First-principles data

BeWN2 in P6_3mc; r²SCAN; formation energy -0.91 eV per atom
Ru6PdPt6Cu3Au5 in Cm; r²SCAN; formation energy -0.02 eV per atom
SnTa2O6 in C2; r²SCAN; formation energy -2.64 eV per atom
Co2GaN3 in Imm2; r²SCAN; formation energy 0.02 eV per atom